First-principles data

When TiNbAlC [P-6m2] (P-6m2-ordered, unlike-pair fraction 0%) is calculated with PBE (remark: doubtful: it includes the strain energy of another functional's geometry), the total-energy difference E − E(ordered P-3m1) is 2.540 meV/atom.
When Ti2CN [P3m1] is calculated with PET-OMat-S (machine-learned potential), the total-energy difference E − E(ordered P-3m1) is -13.70 meV/atom.